DFT results

## BaSrIn [F-43m]
HISS results
density of states within about 0.2 eV of the Fermi energy: 1.419 states/eV per atom
Fermi velocity averaged over the Fermi surface: 1.876 10⁵ m/s
modulus of rigidity (Hill average): 6.65 GPa
modulus of elasticity (Hill average): 17.73 GPa
single-crystal elastic constant C11: 31.97 GPa
single-crystal elastic constant C12: 10.55 GPa

## HfMoSi [Fmmm]
vdW-DF3-opt2 results
density of states within about 0.2 eV of the Fermi energy: 0.738 states/eV per atom

## Ca2AgGa [Fm-3m]
r²SCAN+SOC results
density of states within about 0.2 eV of the Fermi energy: 0.611 states/eV per atom
Fermi velocity averaged over the Fermi surface: 6.492 10⁵ m/s

## Gd3As2Bi [P-3m1]
PBEsol+U+SOC results
density of states within about 0.2 eV of the Fermi energy: 0.259 states/eV per atom
highest spin moment of any atom: 6.855 μ_B
maximum magnitude of the site-projected orbital moment: 0.005 μ_B

## Rb2HgF5 [P4/mmm], on the lattice of Cs2HgF5
PBEsol results
density of states within about 0.2 eV of the Fermi energy: 0.775 states/eV per atom

## CaYSi2 [Amm2]
HSE06 results
density of states within about 0.2 eV of the Fermi energy: 0.441 states/eV per atom
Fermi velocity averaged over the Fermi surface: 4.239 10⁵ m/s

## MoFe3Si2 [P4/mmm], +1.6% [001] uniaxial strain
MS-B86bl results
density of states within about 0.2 eV of the Fermi energy: 0.444 states/eV per atom
energy difference ΔE with respect to the unstrained lattice: 3.194 meV per atom
axial stress under uniaxial loading (tensile positive): 5.684 GPa

## Ta3InB [Pm-3m], in the unit cell of Zr3InB
LDA results
density of states within about 0.2 eV of the Fermi energy: 1.246 states/eV per atom